First-principles data

Formula, Symmetry, System, Theory, Remark, ε(0)
Zn4SeTe3, Amm2, -, DFT-PBEsol, doubtful, 12
CdGeTeO6, P312, -, DFT-PBEsol, -, 11
KBrF, I4/mmm, -, r2SCAN+D3(BJ)-ATM, -, 7
Ruddlesden-Popper Ba2PbO4, I4/mmm, -, DFT-r2SCAN, -, 27
Sr3Ca3GeO8, C2/m, +3% biaxial strain in the (001) plane, DFT-r2SCAN, -, 19
Na2MgSnSe4 (sodium magnesium tin selenide), I-4, at 2 GPa, DFT-r2SCAN, -, 9
KNaPH, P3m1, -, DFT-PBEsol, -, 13
Ca2PtSe (calcium platinum selenide), R-3m, -, DFT-PBEsol, doubtful, 18
Zn3Se2O, Cmc21, -, DFT-PBEsol, doubtful, 12
KLiHgS2 (potassium lithium mercury sulfide), I-4m2, -, DFT-PBEsol, doubtful, 16
Ga3SnCN3, Pm, -, r2SCAN+D3(BJ)-ATM, doubtful, 11
LaBr2I, Cmcm, -, DFT-PBEsol, -, 10